Crystal; Space group; Case; observed; Theory; Remark; Result
trigonal Pt3Ag2Cu; P-3m1; uniaxially strained by +2% along [11-20]; -; LDA+SOC; -; calculated bandgap energy 0.00 eV
hexagonal PtRh5; P-62m; -; -; DFT-r2SCAN; -; enthalpy of formation 0.05 eV/atom
tetragonal Na2HgSe2; I4/mmm; -; -; DFT-HSE06; -; calculated bandgap energy 1.97 eV
orthorhombic Fe6Sn3Si2Ge; Immm; -; -; DFT-PBEsol; -; "polycrystalline longitudinal elastic wave velocity vl 5.092 km/s; transverse elastic wave velocity in the polycrystal 1.844 km/s; ΘD (elastic) 266.9 K"
Ta3NbW2Ag2; Pmm2; -; -; DFT-r2SCAN; -; N(E) within ~0.2 eV of EF 0.839 states/eV per atom
tetragonal IrWO4; I41md; -; -; DFT-HSE06; -; enthalpy of formation -1.40 eV/atom
orthorhombic GdMoN3; Cmcm; -; -; PBEsol+SOC; -; net magnetic moment μ 1.39 Bohr magnetons per atom
tetragonal La5YAu4Ag2; I4mm; -; -; DFT-r2SCAN; without LO-TO splitting; top zone-centre optical mode 128 cm-1
MgCdS2; R3m; +1% uniaxial strain along [0001]; -; DFT-r2SCAN; without LO-TO splitting; top zone-centre optical mode 335 cm-1
pyrite-type osmium diselenide; -; -; -; DFT-PBEsol; -; "ω_max(Γ) of the simulation cell 275.6 cm-1; ν_VRH 0.238; polycrystalline longitudinal elastic wave velocity vl 5.519 km/s; transverse elastic wave velocity in the polycrystal 3.235 km/s; ΘD (elastic) 411.3 K"
monoclinic CaLaMg4As4; C2/m; -; -; optPBE-vdW; -; cell volume per atom 24.2 Å^3/atom
SrYRu2Ge2; P4mm; -; -; AM05; -; enthalpy of formation -0.54 eV/atom
tetragonal ruthenium dioxide; P42/mnm; (110) biaxial strain, ε = +3%; -; MS1; -; "N(E) within ~0.2 eV of EF 0.424 states/eV per atom; strain energy per atom 35.67 meV/atom; avg. in-plane stress (+ = tension) 17.68 GPa"
Hf4NbMoC6; C2/m; -; -; HISS; -; calculated bandgap energy 0.00 eV
V4GaGe; P4/mmm; -; -; MACE-MPA-0 (machine-learned potential); -; enthalpy of formation -0.24 eV/atom
monoclinic CoAuBi3; P21/m; (001) biaxial strain, ε = +1%; -; TM; -; N(E) within ~0.2 eV of EF 0.600 states/eV per atom
rhombohedral Ag2Cu3Ge; R-3m; -; -; DFT-HSE06; -; N(E) within ~0.2 eV of EF 0.272 states/eV per atom
NiO; R-3m; -2% uniaxial strain along [1-100]; "unstrained NiO (NaCl type, rhombohedrally distorted, R-3m): a = 4.18 Å; unstrained NiO (trigonal, R-3m): density 6.853 g/cm³ (300 K, X-ray density)"; DFT-PBEsol; -; "lattice parameter along the a axis 2.884 Å; c 7.152 Å; mass density 7.131 g cm⁻³; mean nearest-neighbor separation 2.048 Å; shortest Ni–X distance (X in the first shell) 2.048 Å; longest Ni bond length in the first coordination shell 2.061 Å"
tetragonal Nb3Cu2Al; P4/mmm; -; -; PET-OMat-S (machine-learned potential); -; "elastic tensor component C44 92.94 GPa; ν_VRH 0.348; polycrystalline longitudinal elastic wave velocity vl 5.400 km/s; transverse elastic wave velocity in the polycrystal 2.607 km/s; ΘD (elastic) 348.2 K"
tetragonal TiNb2Si2; P4/mbm; -; -; DFT-PBEsol; -; "N(E) within ~0.2 eV of EF 0.284 states/eV per atom; Voigt–Reuss–Hill shear modulus 132.1 GPa; Young's modulus (Voigt–Reuss–Hill average) 322.7 GPa; elastic tensor component C11 365.9 GPa; elastic tensor component C12 102.1 GPa; elastic tensor component C13 120.5 GPa"
monoclinic Ag2In; C2/c; -; -; SOGGA11; -; N(E) within ~0.2 eV of EF 0.320 states/eV per atom
tetragonal BaAu2O4; I41/a; -; -; DFT-PBEsol; -; "frequency of the lowest Γ-point optical mode (negative values denote imaginary frequencies) 85.60 cm-1; mean high-frequency relative permittivity 6.314; polarization-averaged long-wavelength refractive index 2.513"
hexagonal In3P2As; P63mc; -; -; TM; -; calculated bandgap energy 0.47 eV
1T-vanadium ditelluride; P-3m1; (0001) biaxial strain, ε = -3%; -; rVV10; -; net magnetic moment μ 0.32 Bohr magnetons per atom